DFT results

interstitial O in amorphous In-Ga-Zn oxide (In:Ga:Zn = 1:3:2), charge 0, as a peroxide ion, with O bonded to Ga at 1.94 Å, Ga at 2.12 Å, and O bonded to Zn at 2.02 Å, Ga at 2.16 Å, Zn at 2.19 Å | r²SCAN (remark: a learned potential made the glass) | bond length d(O-O): 1.487 Å | maximum harmonic wavenumber ν̃_max of the defect atoms, host held fixed: 876 cm^-1 | mean Bader atomic charge QB of the specified O atoms: -0.71 e